DFT results

Calculations on the K3Cl2I (11-20) surface [No. 164] (9.2 Å thick layer) with LDA (remark: doubtful: it includes the strain energy of another functional's geometry) yield a surface energy per unit area of 0.28 J/m2.

Calculations on a neutral missing O atom (site 2 of 2) in BaTa5O8 [No. 83] (28-atom supercell) with HISS yield a density of states N(E) averaged over approximately E_F ± 0.4 eV of 0.125 states/eV per atom.